Calculated properties

zinc-blende gallium(III) arsenide (space group F-43m, No. 216), Ga-vacancy-assisted migration of Ga-site Ti, path: the lowest for long-range travel, charge -2 by r²SCAN (remark: a rival form or path lies close; this method missed its lab check) → volume of migration, defined as +∂Em/∂p 1.8 Å3, dE_m/dε for in-plane biaxial strain, (001) plane (ε > 0 in tension, min. over orientations) -44 meV/%, rate of change of the diffusion barrier with equibiaxial tensile strain in the (001) plane, highest value over orientations 37 meV/%, minimum strain derivative of the migration barrier over orientations, uniaxial stress along [110] (tensile strain positive) -39 meV/%, (∂Em/∂ε)_max over orientations, uniaxial stress along [110], tension positive 31 meV/%
monoclinic zirconium dioxide (space group P21/c, No. 14), Ge interstitial migration, path: the lowest for long-range travel within one plane, charge +4 by HSE06 (remark: a rival form or path lies close; not checked against measurements) → volume of migration, defined as +∂Em/∂p -0.4 Å3, slope of migration energy vs. tensile biaxial strain in the (001) plane -96 meV/%, change in migration barrier per unit tensile strain, uniaxial stress along [100] 99 meV/%
α-titanium, Ti-vacancy-assisted migration of Ti-site Ag, path: the lowest for long-range travel within one plane by RPBE (remark: a rival form or path lies close; the same calculation in PBEsol missed its lab check) → volume of migration, defined as +∂Em/∂p 1.4 Å3, slope of migration energy vs. tensile biaxial strain in the (001) plane -32 meV/%, minimum strain derivative of the migration barrier over orientations, uniaxial stress along [100] (tensile strain positive) -47 meV/%, (∂Em/∂ε)_max over orientations, uniaxial stress along [100], tension positive 65 meV/%
hafnia (HfO2) (space group Pca21, No. 29), P interstitial migration, path: the lowest for long-range travel along one line, charge -1 by r²SCAN (remark: a rival form or path lies close; not checked against measurements) → volume of migration, defined as +∂Em/∂p -2.2 Å3, slope of migration energy vs. tensile biaxial strain in the (001) plane 128 meV/%, change in migration barrier per unit tensile strain, uniaxial stress along [100] 45 meV/%
silicon-I, In interstitial migration, path: the lowest for long-range travel, charge +1 by PBEsol (remark: a rival form or path lies close; the same calculation in r2SCAN missed its lab check) → volume of migration, defined as +∂Em/∂p 2.5 Å3, dE_m/dε for in-plane biaxial strain, (001) plane (ε > 0 in tension, min. over orientations) -27 meV/%, rate of change of the diffusion barrier with equibiaxial tensile strain in the (001) plane, highest value over orientations 2 meV/%, minimum strain derivative of the migration barrier over orientations, uniaxial stress along [110] (tensile strain positive) -52 meV/%, (∂Em/∂ε)_max over orientations, uniaxial stress along [110], tension positive 55 meV/%
Nb (space group Im-3m), Al migration by the vacancy mechanism, path: the lowest for long-range travel, on Nb's site, paired with a vacancy of Nb by PBEsol (remark: a rival form or path lies close; an unconfirmed saddle; this method missed its lab check) → volume of migration, defined as +∂Em/∂p 1.5 Å3
quartz (silicon dioxide) (space group P3221, No. 154), B interstitial migration, path: the lowest for long-range travel along one line, charge +3 by HSE06 (remark: a rival form or path lies close; not checked against measurements) → volume of migration, defined as +∂Em/∂p -11.6 Å3, slope of migration energy vs. tensile biaxial strain in the (001) plane 40 meV/%, minimum strain derivative of the migration barrier over orientations, uniaxial stress along [100] (tensile strain positive) -1 meV/%, (∂Em/∂ε)_max over orientations, uniaxial stress along [100], tension positive 33 meV/%
fcc Ir (space group Fm-3m), Ir migration by the vacancy mechanism, path: a nearest-neighbour hop by RPBE (remark: the same calculation in PBEsol missed its lab check) → volume of migration, defined as +∂Em/∂p 3.6 Å3, dE_m/dε for in-plane biaxial strain, (111) plane (ε > 0 in tension, min. over orientations) -148 meV/%, rate of change of the diffusion barrier with equibiaxial tensile strain in the (111) plane, highest value over orientations -78 meV/%, minimum strain derivative of the migration barrier over orientations, uniaxial stress along [100] (tensile strain positive) -179 meV/%, (∂Em/∂ε)_max over orientations, uniaxial stress along [100], tension positive 39 meV/%
Cu (space group Fm-3m), Mn migration by the vacancy mechanism, path: the lowest for long-range travel, on Cu's site, paired with a vacancy of Cu by PBEsol (remark: a rival form or path lies close; this method missed its lab check) → volume of migration, defined as +∂Em/∂p 1.6 Å3, slope of migration energy vs. tensile biaxial strain in the (111) plane -21 meV/%, minimum strain derivative of the migration barrier over orientations, uniaxial stress along [100] (tensile strain positive) -63 meV/%, (∂Em/∂ε)_max over orientations, uniaxial stress along [100], tension positive 32 meV/%
body-centered cubic molybdenum, Mo-vacancy-assisted migration of Mo-site Ru, path: the lowest for long-range travel by RPBE (remark: a rival form or path lies close; the same calculation in PBEsol missed its lab check) → volume of migration, defined as +∂Em/∂p 0.0 Å3, dE_m/dε for in-plane biaxial strain, (110) plane (ε > 0 in tension, min. over orientations) -54 meV/%, rate of change of the diffusion barrier with equibiaxial tensile strain in the (110) plane, highest value over orientations 30 meV/%, minimum strain derivative of the migration barrier over orientations, uniaxial stress along [100] (tensile strain positive) -16 meV/%, (∂Em/∂ε)_max over orientations, uniaxial stress along [100], tension positive 7 meV/%
cubic Y2O3 (space group Ia-3), Al migration by the vacancy mechanism, path: the lowest for long-range travel, on Y's site, paired with a vacancy of Y, charge -3 by HSE06 (remark: a rival form or path lies close; not checked against measurements) → volume of migration, defined as +∂Em/∂p 8.6 Å3, dE_m/dε for in-plane biaxial strain, (001) plane (ε > 0 in tension, min. over orientations) -156 meV/%, rate of change of the diffusion barrier with equibiaxial tensile strain in the (001) plane, highest value over orientations 56 meV/%, minimum strain derivative of the migration barrier over orientations, uniaxial stress along [110] (tensile strain positive) -91 meV/%, (∂Em/∂ε)_max over orientations, uniaxial stress along [110], tension positive 137 meV/%
c-indium(III) oxide, Ge interstitial migration, path: the lowest for long-range travel, charge +4 by r²SCAN (remark: depends on the cell's size; a rival form or path lies close; not checked against measurements) → volume of migration, defined as +∂Em/∂p -4.2 Å3, dE_m/dε for in-plane biaxial strain, (001) plane (ε > 0 in tension, min. over orientations) -170 meV/%, rate of change of the diffusion barrier with equibiaxial tensile strain in the (001) plane, highest value over orientations 191 meV/%, minimum strain derivative of the migration barrier over orientations, uniaxial stress along [110] (tensile strain positive) -100 meV/%, (∂Em/∂ε)_max over orientations, uniaxial stress along [110], tension positive 198 meV/%
4H-SiC (space group P63mc), Ga migration by the interstitial mechanism, path: the lowest for long-range travel within one plane, charge +1 by HSE06 (remark: a rival form or path lies close; not checked against measurements) → volume of migration, defined as +∂Em/∂p 1.9 Å3, slope of migration energy vs. tensile biaxial strain in the (001) plane -13 meV/%, minimum strain derivative of the migration barrier over orientations, uniaxial stress along [100] (tensile strain positive) -24 meV/%, (∂Em/∂ε)_max over orientations, uniaxial stress along [100], tension positive 25 meV/%
face-centered cubic rhodium metal, Rh-vacancy-assisted migration of Rh-site Mo, path: the lowest for long-range travel by RPBE (remark: the same calculation in PBEsol missed its lab check) → volume of migration, defined as +∂Em/∂p 2.2 Å3, dE_m/dε for in-plane biaxial strain, (111) plane (ε > 0 in tension, min. over orientations) -53 meV/%, rate of change of the diffusion barrier with equibiaxial tensile strain in the (111) plane, highest value over orientations -46 meV/%, minimum strain derivative of the migration barrier over orientations, uniaxial stress along [100] (tensile strain positive) -95 meV/%, (∂Em/∂ε)_max over orientations, uniaxial stress along [100], tension positive 28 meV/%
monoclinic gallium(III) oxide, As interstitial migration, path: the lowest for long-range travel along one line, charge +3 by PBEsol (remark: a rival form or path lies close; not checked against measurements) → volume of migration, defined as +∂Em/∂p -7.2 Å3, slope of migration energy vs. tensile biaxial strain in the (001) plane 327 meV/%, change in migration barrier per unit tensile strain, uniaxial stress along [100] 92 meV/%
C54 TiSi2 (space group Fddd), F migration by the interstitial mechanism, path: the lowest for long-range travel along one line by RPBE (remark: a rival form or path lies close; not checked against measurements) → volume of migration, defined as +∂Em/∂p 0.0 Å3, slope of migration energy vs. tensile biaxial strain in the (001) plane 22 meV/%, change in migration barrier per unit tensile strain, uniaxial stress along [100] 39 meV/%